First-principles data

At the DD-r²SCAN + one-dimensional multiphonon theory with HSE06 coupling level, a copper atom occupying a silicon lattice site (Cu$_{\mathrm{Si}}$) in zinc-blende SiC (overall spin moment 2 μB when the defect charge is -1, 1 μB when it is -2) (remark: the spin is unsure; from an extrapolated curve; such values missed their lab check badly, and real capture can be far faster) shows an electron trapping cross-section at room temperature, direct multiphonon mechanism, trap charge -1 before capture of 9.3e-17 cm².